VSe2 (P-3m1), Sb substitutional on Se (Sb(Se)), under +1.5% of biaxial strain in the (0001) plane, 1 in 16 | DFT (LDA) (remark: doubtful: it includes the strain energy of another functional's geometry) | substitution energy 1.2 eV
Si2CGe (P3m1), N substitutional on C (NC), 1 in 9 | vdW-DF-cx (remark: doubtful: it includes the strain energy of another functional's geometry) | substitution energy -0.5 eV
In3PAs2 (Pmm2), S substitutional on P (SP), 1 in 4 | WC (remark: doubtful: it includes the strain energy of another functional's geometry) | substitution energy -0.2 eV
InAu2Bi (P-6m2), Al substitutional on In (AlIn), 1 in 8 | RPBE (remark: doubtful: it includes the strain energy of another functional's geometry) | substitution energy 0.1 eV